First-principles data

When MnTi5N6 in C2/m is calculated with DFT-r2SCAN (remark: metallic, and in good metals electrons carry most of the heat), the bulk over shear modulus is 1.50, the longitudinal sound speed is 9.68 km/s, the transverse sound speed is 5.75 km/s, the mean sound speed is 6.37 km/s, the Debye temperature is 893 K and the minimum lattice thermal conductivity is 2.6 W/(m K).
We ran r²SCAN+rVV10 on As2F8Zn in C2/c and found that its mean Bader basin volume (Zn) is 8.8 Å³, its mean Bader basin volume (As) is 13.8 Å³ and its mean Bader basin volume (F) is 13.9 Å³.
When CoPd3 in R-3m is calculated with DFT-r2SCAN, the mean Bader basin volume (Co) is 11.2 Å³ and the mean Bader basin volume (Pd) is 15.0 Å³.
We ran DFT-r2SCAN on CuRh in R-3m and found that its site moments (Rh) is 0.33 μB and its site moments (Cu) is 0.06 μB.
When O5Pb2Pu in C2/m is calculated with DFT-r2SCAN, the volume is 16.9 Å³/atom.
When AuCoPd in P4/nmm is calculated with r²SCAN + SOC, the magnetic anisotropy constant is 1.05 MJ/m³, the magnetic anisotropy energy is 0.29 meV per magnetic atom, the magnetic anisotropy field is 4.5 T, the magnetic hardness parameter is 1.97, the bound on the energy product is 68 kJ/m³ and the spin magnetisation is 0.58 T.
We ran r²SCAN+rVV10 on C13H16I2N4O in P-1 and found that its mean electron effective mass is 5.50 m_e.
We ran r²SCAN+rVV10 on F6Ge2Zn in C2/c (remark: elastically unstable) and found that its elastic constant (C11) is 22.4 GPa, its elastic constant (C12) is 8.7 GPa, its elastic constant (C13) is 6.1 GPa, its elastic constant (C22) is 18.0 GPa, its elastic constant (C23) is 3.2 GPa and its elastic constant (C33) is 33.0 GPa.
When IrSnU in P-62m is calculated with DFT-r2SCAN, the mean Bader basin volume (U) is 20.7 Å³, the mean Bader basin volume (Ir) is 23.9 Å³ and the mean Bader basin volume (Sn) is 19.8 Å³.
When AuKS2 in P4/mbm is calculated with r²SCAN+rVV10, the energy above hull is 0.0 meV/atom, the cohesive energy is 3.41 eV/atom, the density is 5.19 g/cm³ and the formation energy with spin-orbit coupling is -0.706 eV/atom.
We ran DFT-r2SCAN on Pt5Zr3 in P4/mmm and found that its calculated band gap with spin-orbit coupling is 0.00 eV.
When sulphur in Cc is calculated with r²SCAN+rVV10, the formation energy is 0.08 eV/atom. Experimentally, S (monoclinic, P21/c) has a formation enthalpy of 0.3 kJ/mol (298 K, calorimetry).
We ran DFT-r2SCAN on LaMg4Zn in P-62m and found that its interband ε2 (0.5 eV) is 91, its interband ε2 (0.75 eV) is 70, its interband ε2 (1 eV) is 52, its interband ε2 (1.25 eV) is 39, its interband ε2 (1.5 eV) is 31 and its interband ε2 (2 eV) is 20.
When Ba4CaTe5 in R-3m is calculated with r²SCAN+rVV10, the electron density of states mass is 0.97 m_e, the effective density of conduction states at 300 K is 2.4e+19 per cm³, the distance to the next conduction band is 0.37 eV, the hole mass is 0.88 m_e, the hole density of states mass is 0.85 m_e and the effective density of valence states at 300 K is 2e+19 per cm³.
When Ca6Mn8O23Sr2 in Pmm2 is calculated with r²SCAN+U, the field gradient Vzz (Sr) is 7.33 ×10²¹ V/m², the field gradient's asymmetry (Sr) is 0.44, the quadrupole coupling size (Sr) is 54.0 MHz and the highest NQR line (Sr) is 8.87 MHz.
When Pd3VTe4 in R3m is calculated with r²SCAN+rVV10, the plasma frequency is 2.57 eV, the rms Fermi velocity is 4.00 ×10⁵ m/s, the resistivity times mean free path is 31.5 ×10⁻¹⁶ Ω m², the lowest plasma frequency is 2.11 eV, the highest plasma frequency is 2.78 eV and the resistivity times mean free path along best axis is 26.6 ×10⁻¹⁶ Ω m².